| compound | symmetry | functional | largest longitudinal component of the piezoelectric stress tensor in any direction [C m⁻²] | largest longitudinal piezoelectric charge coefficient [pC/N] | highest shear-mode piezoelectric charge coefficient [pC/N] | hydrostatic charge coefficient dh (absolute value) [pC/N] | maximum longitudinal piezoelectric voltage coefficient [mV m/N] | maximum thickness-mode electromechanical coupling coefficient k_t² [%] |
|---|---|---|---|---|---|---|---|---|
| RuSeS | No. 31 | r²SCAN | 0.20 | 0.6 | 0.8 | 0.5 | 3.0 | 0.1 |
| Zn₂SnGeN₄ | No. 31 | r²SCAN | 0.83 | 3.6 | 5.6 | 0.3 | 33.3 | 2.0 |
| Ca4GeS5 | I4 | r²SCAN | 0.96 | 16.6 | 41.6 | 3.1 | 47.2 | 2.8 |
| La₆Al₂GeS₁₄ | No. 143 | r²SCAN | 0.47 | 13.9 | 17.5 | 0.0 | 78.0 | 1.7 |
| GeSi₃ | No. 115 | r²SCAN | 0.02 | 0.1 | 0.3 | 0.0 | 1.2 | 0.0 |
| RbSbB2O6 | Cc | r²SCAN | 0.27 | 2.0 | 3.8 | 0.6 | 32.9 | 0.6 |
| MgNiGa₄O₈ | No. 160 | r²SCAN+U and HSE06 | 0.33 | 1.4 | 2.6 | 0.2 | 15.9 | 0.4 |
| Ba₃Fe₂PtO₉ | No. 186 | PBEsol+U | 0.69 | 5.1 | 11.3 | 3.7 | 18.4 | 0.8 |